Compound	Case	Theory	Shortest Cl–F separation, defect charge +1 [Å]	Shortest Cl–Mg separation, defect charge -1 [Å]
rutile magnesium fluoride	Cl at an interstitial site (Clᵢ)	HSE06 hybrid DFT	1.77	2.30